DFT results

An In atom (bonded to 6 O at 2.09 to 2.42 Å) in amorphous In-Ga oxide (In:Ga = 2:1) (defect-free, quenched sample 8) was studied in HSE06 on r2SCAN geometries (remark: such values missed their lab check, which had only other elements; a learned potential made the glass), where its QCC C_Q for In-115 equals -248 MHz.

the intermediate in the aqueous cleavage of the Ge-Ge bond of GeH-Ge at a corner of a ten-atom cage cut from germanium and capped with H, as on a (111) face (a cluster model of germanium) by HF2⁻ (3 further explicit waters, etchant at 1 mol/L, direct path with no adduct; at this point: with the bond broken and a new group on the center) was studied in ωB97M-V/SMD//B3LYP-D4, where its Wiberg bond index of the Ge–Ge bond to the leaving group equals 0.06, its IAO charge on the central Ge atom equals 0.57 e, its leaving Ge atom charge (IAO) equals -0.30 e and its Wiberg bond index (WBI) for the new Ge-F bond equals 0.51.